[r2SCAN] TiAg4Zn5 (P4/mmm): volume = 15.5 Å³/atom
[r2SCAN] Sr2SmCu2TaO8 (P4/mmm): shear modulus = 80.5 GPa, Young's modulus = 205 GPa, Poisson ratio = 0.27, density = 7.14 g/cm³, hydrostatic bulk modulus = 143 GPa, universal anisotropy index = 0.85
[r2SCAN] CsTlBe2F8 (C2/m): calculated band gap = 3.92 eV
[r2SCAN] Sr8TlIn2 (C2/m): states at the Fermi level = 0.30 per eV per atom
[r2SCAN] Sc2Ir3Al (Cmmm): nearest neighbours (Ir–Al) = 2.66 Å, nearest neighbours (Sc–Ir) = 2.69 Å
[r2SCAN] Ti2NbNi (P4/mmm): interband ε2 (3 eV) = 21, interband ε2 (5 eV) = 11
[HSE06] Cs2Li3GaSe4 (Ibam): calculated least direct gap = 3.75 eV, calculated band gap with spin-orbit coupling = 3.66 eV
[HSE06] KNa2TlI4 (P2/m): calculated least direct gap = 4.05 eV, calculated band gap with spin-orbit coupling = 3.55 eV, calculated least direct gap with spin-orbit coupling = 3.69 eV